Computed values

Task: estimate the DFT-PBEsol result for HfTaPt$_6$ (space group P6$_3$/mmc, #194).
Answer: cell volume per atom 15.6 Å3/atom